First-principles data

compound, symmetry, method, formation enthalpy [eV atom⁻¹]
Nb2CuGa3, "Cmcm, #63", DFT (r2SCAN), -0.40
KSrMgF5, "P4/nmm, #129", r2SCAN+rVV10, -3.81
ordered W0.25Mo0.75SeI, "R3m, #160", optB86b-vdW, -0.46
Ba2MnO2(BO3), "Ima2, #46", r2SCAN+U+rVV10, -2.77
NaGeH3, R3m, DFT (r2SCAN), -0.04
LaHf3N5, Cmcm, DFT (PBE), -1.61
Ta2Ni, "Fddd, #70", DFT (PBE), -0.23
YRhTe, "F-43m, #216", DFT (PBE), -1.11